Calculated properties

1. As-substituted Si dangling bond with N_2O back-bonds near the Si4O5N2/Si(001) interface, 1.9 angstroms inside the Si4O5N2 (amorphous) from interface 1: r2SCAN (remark: one site in one model; not checked against measurements) passivation reaction energy (negative if exothermic) exchanging atoms with grey As and Si (Fermi level at mid-gap of Si) 1.76 eV